| Crystal | Symmetry | Method | Remark | Energy of formation [eV/atom] | experiment |
|---|---|---|---|---|---|
| Pd3B | P6322 | optB88-vdW | doubtful: it includes the strain energy of another functional's geometry | -0.21 | - |
| Hf2Si | No. 194 | GGA-PBEsol | - | -0.54 | Hf2Si (I4/mcm): formation enthalpy = -190 kJ/mol (298 K) |
| WMoNiAl | No. 216 | PET-OMat-S (machine-learned potential) | - | -0.02 | - |
| Mg4SnTe5 | Immm | PET-OMAD-S (machine-learned potential) | - | -0.71 | - |